{"compound": "underdense amorphous InGaZnO₄ of density 4.75 g/cm³", "system": "In atom (bonded to 5 O; 3.90 Å from the defect) at interstitial H (charge +1; as a hydroxyl; nearest metals Zn at 2.4 Å, In at 2.5 Å, Zn at 2.6 Å, Ga at 3.3 Å and Ga at 3.7 Å)", "method": "HSE06 on r2SCAN geometries", "remark": "such values missed their lab check, which had only other elements; a learned potential made the glass", "¹¹⁵In quadrupolar coupling constant C_Q [MHz]": 406}